[r2SCAN+rVV10] scheelite SrWO4 (space group I41/a), Lu substituting for Sr, 25% Lu: M_tot per cell = 1 μ_B
[HSE06] GaAlNi₄TiSc (space group Imm2, #44) (remark: doubtful: it includes the strain energy of another functional's geometry): formation energy from the elements = -0.6 eV/atom
[r2SCAN+rVV10] Ta₂NiO₆ (space group P4₂/mnm, #136), vanadium incorporated on the Ni sublattice, 1 in 4: M_tot per cell = 8.922 μ_B, maximum atom-resolved spin moment = 2.153 μ_B
[r2SCAN] Sn2Si5C (space group Pm), As substituting for C, 1 in 4: density of states within about 0.4 eV of the Fermi energy = 0.177 states/eV per atom
[mBEEF] ZrRh3Ge2 (space group P63/mmc), neutral Ge-on-Rh antisite (11-fold site), 36-atom cell, from the pure elements (remark: doubtful: it includes the strain energy of another functional's geometry): energy of formation = 2.3 eV
[vdW-DF] In3NP2 (space group P3m1), neutral N vacancy (site 2 of 2), 36-atom cell, from the pure elements (remark: doubtful: it includes the strain energy of another functional's geometry): energy of formation = 0.9 eV
[BEEF-vdW] Ta4NbC5, (001) film, about 9 Å thick: workfunction = 3.7 eV
[PBEsol] Co₂SrGeN (space group Cmcm, #63), V_Co⁰, 30-atom cell, from the pure elements: energy of formation = 2.0 eV